InAl3As4 (space group P-43m), Pb on Al's site, an ordered alloy
functional: DD-RSH-CAM
distance from the Pb atom to its nearest neighbour, As (charge +1): 2.67 Å
displacement of the Pb atom from the lattice site (charge +1): 0.00 Å
distance from the Pb atom to its nearest neighbour, As (charge -1): 2.82 Å
displacement of the Pb atom from the lattice site (charge -1): 0.18 Å